DFT results

Se₂Ta [R3m] by r²SCAN+rVV10 -> monolayer EA 5.38 eV, monolayer thickness excluding van der Waals radii 3.35 Å, monolayer strain on release from the crystal 0.0 %, stacking period per layer in the parent crystal 6.49 Å, shortest interlayer contact 3.72 Å
zircon-type BO₄Ta(112) surface, O-terminated, with O and TaB beneath by r2SCAN -> theoretical electronic band gap of the surface 3.80 eV